Computed values

Within r2SCAN+rVV10, Rb2HfO3 (space group Cmcm) is found to have a net magnetic moment μ of 0.00 μ_B/atom.
Within r2SCAN+rVV10, CeThO$_4$ (space group P6$_3$mc, #186) is found to have a compression modulus of 177 GPa.